DFT results

1. TiCrC (R3m): MACE-MPA-0 (machine-learned potential) V/N 11.0 A^3/atom
2. PtPdGe2 (P21/m, monoclinic), uniaxial strain ε = -3% along [010]: DFT (PBEsol) V/N 15.9 A^3/atom